Calculated properties

Within DFT-PBEsol, La₂IrI (space group R3̄m) is found to have an electrical resistivity of a square nanowire 8 nm wide at 300 K of 58.3 uOhm cm.

Ti₃ZnB₄ (space group P6̄m2) was studied in DFT-PBEsol, where its electrical resistivity of a square nanowire 8 nm wide at 300 K equals 29.8 uOhm cm and its density × phonon-limited electrical resistivity at 300 K equals 127.9 μΩ cm g/cm³.

Nb₂ZnC (space group P6₃/mmc) was studied in DFT-PBEsol, where its electrical resistivity of a square nanowire 8 nm wide at 300 K equals 79.0 uOhm cm.

Within DFT-PBEsol, NaTi2CO2 (space group P-3m1) is found to have an electrical resistivity of a square nanowire 8 nm wide at 300 K of 25.2 uOhm cm.